First-principles data

formula & case & method & remark & energy of mixing from CdTiCl6 and CdTiBr6 as such sheets [meV/atom] \\
\hline
TiCdBrCl$_{5}$ & 2D sheet & PET-OMat-S (machine-learned potential) & doubtful: the cell and its end members may not have kept one structure & -1.722 \\
TiCdBr$_{5}$Cl & 2D sheet & PET-OMat-S (machine-learned potential) & doubtful: the cell and its end members may not have kept one structure & -1.800 \\